According to r²SCAN, the (0001) surface of Os3Ta in No. 194 has a γ_surf of 2.56 J/m^2.
According to r²SCAN, the (120) surface of AlZnON in No. 26 has a γ_surf of 1.92 J/m^2.
According to r²SCAN, the (001) surface of Pd15Mg4Y in No. 123 has a γ_surf of 1.51 J/m^2.
According to r²SCAN, the (131) surface of TiZr5N6 in No. 12 has a γ_surf of 1.53 J/m^2.
At the r²SCAN+rVV10 level, the (010) surface of SnInF3 in No. 8 shows a γ_surf of 0.30 J/m^2.
According to r²SCAN, the (211) surface of ZnNiDy4 in No. 216 (spin-restricted) has a γ_surf of 1.21 J/m^2.
At the r²SCAN level, the (01-18) surface of Rh4NiSi2 in No. 166 shows a γ_surf of 2.05 J/m^2.
According to r²SCAN, the (102) surface of WYC2 in No. 62 has a γ_surf of 1.92 J/m^2.
At the r²SCAN level, the (310) surface of zircon (ZrSiO4) shows a γ_surf of 1.30 J/m^2.
At the r²SCAN level, the (100) surface of AlGa2N3 in No. 44 shows a γ_surf of 2.20 J/m^2.
At the r²SCAN level, the (010) surface of Gd3Os in Pnma shows a γ_surf of 0.95 J/m^2.
At the r²SCAN level, the (21-30) surface of wurtzite CdS in No. 186 shows a γ_surf of 0.44 J/m^2.
According to r²SCAN+rVV10, the (33-1) surface of Cd3Se2S in No. 9 has a γ_surf of 0.51 J/m^2.
At the r²SCAN+rVV10 level, the (100) surface of MoLiS2 in No. 2 shows a γ_surf of 0.71 J/m^2.
According to r²SCAN, the (10-10) surface of YAlCO in P63mc has a γ_surf of 1.33 J/m^2.
According to r²SCAN, the (0001) surface of Sn2Pd5Mn3 in No. 166 has a γ_surf of 1.36 J/m^2.